Computed values

According to r2SCAN, intermetallic Dy<sub>4</sub>RhCd (F-43m) has a colour CIELAB (L*) of 78, a colour CIELAB (a*) of -3, a colour CIELAB (b*) of -4 and a colour CIELAB (C*) of 5.